{"compound": "Ni2Si", "space_group": "Pnma", "system": "Mn on Si's site, rich limits set by the pure elements or spontaneous vacancies, ignoring other compounds", "method": "optB86b-vdW on r²SCAN geometries", "remark": "not checked against measurements", "defect formation energy of dissolved Mn, Ni-rich chemical potentials, bulk Mn reference [eV]": -0.15, "defect formation energy of dissolved Mn, Si-rich chemical potentials, bulk Mn reference [eV]": 1.46}
{"compound": "tetragonal iridium dioxide", "space_group": "P4₂/mnm, tetragonal", "system": "P interstitial defect (Pᵢ), lowest-energy site, P coordinated by 3 O, host Ir atoms relaxed off their lattice sites, P supplied by PH₃ releasing H₂", "method": "PBEsol on rescaled r²SCAN geometries", "remark": "not checked against measurements", "solution energy E_sol excluding zero-point energy [eV]": 2.33, "E_sol incl. r2SCAN ZPE [eV]": 2.22}
{"compound": "AuAl2", "space_group": "Fm-3m", "system": "Cd on Al's site", "method": "RPBE on r²SCAN geometries", "remark": "not checked against measurements", "solution energy of Cd relative to bulk Cd and bulk Al [eV]": 0.69}
{"compound": "HfC", "space_group": "Fm-3m", "system": "Mn on Hf's site, rich limits set by the pure elements or spontaneous vacancies, ignoring other compounds", "method": "PBEsol on r²SCAN geometries", "remark": "not checked against measurements", "defect formation energy of dissolved Mn, Hf-rich chemical potentials, bulk Mn reference [eV]": 3.05, "defect formation energy of dissolved Mn, C-rich chemical potentials, bulk Mn reference [eV]": 1.83}
{"compound": "tetragonal Ru-Al compound Ru₂Al₃", "space_group": "I4/mmm, tetragonal", "system": "Zn-on-Al substitution (ZnAl), lowest-energy inequivalent site, rich limits bounded by the elemental phases or spontaneous vacancy formation, competing compounds not considered", "method": "RPBE on r²SCAN geometries", "remark": "not checked against measurements", "defect formation energy of dissolved Zn, Ru-rich chemical potentials, bulk Zn reference [eV]": 0.08, "defect formation energy of dissolved Zn, Al-rich chemical potentials, bulk Zn reference [eV]": 1.20}
{"compound": "hexagonal niobium disilicide", "space_group": "P6₂22, hexagonal", "system": "Os-on-Nb substitution (OsNb), Δμ_i ≤ 0 and vacancy E_f ≥ 0 as the only bounds on the rich limits, no limits from other compounds", "method": "r2SCAN", "remark": "not checked against measurements", "defect formation energy of dissolved Os, Nb-rich chemical potentials, bulk Os reference [eV]": 1.31, "defect formation energy of dissolved Os, Si-rich chemical potentials, bulk Os reference [eV]": -0.30}
{"compound": "cubic niobium(IV) carbide", "space_group": "Fm3̄m, cubic", "system": "Y-on-Nb substitution (YNb)", "method": "optB86b-vdW on r²SCAN geometries", "remark": "not checked against measurements", "solution energy of Y relative to bulk Y and bulk Nb [eV]": 0.67}
{"compound": "NiSi2", "space_group": "Fm-3m", "system": "interstitial Mo", "method": "PBEsol on r²SCAN geometries", "remark": "not checked against measurements", "solution energy of Mo relative to bulk Mo [eV]": -0.03}
{"compound": "orthorhombic nickel monosilicide", "space_group": "Pnma, orthorhombic", "system": "Bi-on-Ni substitution (BiNi), Δμ_i ≤ 0 and vacancy E_f ≥ 0 as the only bounds on the rich limits, no limits from other compounds", "method": "r2SCAN", "remark": "not checked against measurements", "defect formation energy of dissolved Bi, Ni-rich chemical potentials, bulk Bi reference [eV]": 6.56, "defect formation energy of dissolved Bi, Si-rich chemical potentials, bulk Bi reference [eV]": 5.61}
{"compound": "cubic zirconium monocarbide", "space_group": "Fm3̄m, cubic", "system": "Sn-on-C substitution (SnC)", "method": "RPBE on r²SCAN geometries", "remark": "not checked against measurements", "defect formation energy of dissolved Sn, carbon chemical potential from diamond, Sn from its bulk [eV]": 5.64}
{"compound": "interstitially incorporated Rh in amorphous Al₃O₃N", "system": "net charge +1, Fermi energy at midgap, cell average over ground-state sites", "method": "DD-PBE0 on r²SCAN geometries", "remark": "not checked against measurements; a learned potential made the glass", "formation energy with μ_Rh set to the energy of an isolated Rh atom [eV]": -2.29}
{"compound": "NbAl3", "space_group": "I4/mmm", "system": "La on Nb's site, rich limits set by the pure elements or spontaneous vacancies, ignoring other compounds", "method": "r2SCAN", "remark": "not checked against measurements", "defect formation energy of dissolved La, Nb-rich chemical potentials, bulk La reference [eV]": 3.27, "defect formation energy of dissolved La, Al-rich chemical potentials, bulk La reference [eV]": 1.34}
{"compound": "cubic Mo-Al compound Mo₃Al", "space_group": "Pm3̄n, cubic", "system": "In-on-Mo substitution (InMo), Δμ_i ≤ 0 and vacancy E_f ≥ 0 as the only bounds on the rich limits, no limits from other compounds", "method": "r2SCAN", "remark": "not checked against measurements", "defect formation energy of dissolved In, Mo-rich chemical potentials, bulk In reference [eV]": 2.32, "defect formation energy of dissolved In, Al-rich chemical potentials, bulk In reference [eV]": 1.98}
{"compound": "hexagonal tantalum nitride (Ta₅N₆)", "space_group": "P6₃/mcm, hexagonal", "system": "Rh interstitial defect (Rhᵢ)", "method": "r2SCAN", "remark": "not checked against measurements; the ideal crystal is unstable in this method", "solution energy of Rh relative to bulk Rh [eV]": 3.99}
{"compound": "hexagonal tantalum mononitride", "space_group": "P6̄m2, hexagonal", "system": "Ca-on-Ta substitution (CaTa), Δμ_i ≤ 0 and vacancy E_f ≥ 0 as the only bounds on the rich limits, no limits from other compounds", "method": "optB86b-vdW on r²SCAN geometries", "remark": "not checked against measurements; a structure wasn't relaxed in its final electronic state", "defect formation energy of dissolved Ca, Ta-rich chemical potentials, bulk Ca reference [eV]": 2.60, "defect formation energy of dissolved Ca, N-rich chemical potentials, bulk Ca reference [eV]": -0.07}
{"compound": "hexagonal vanadium aluminum carbide", "space_group": "P6₃/mmc, hexagonal", "system": "Mg interstitial defect (Mgᵢ)", "method": "PBEsol on r²SCAN geometries", "remark": "not checked against measurements; it pushes an atom of Al off its site", "solution energy of Mg relative to bulk Mg [eV]": 4.64}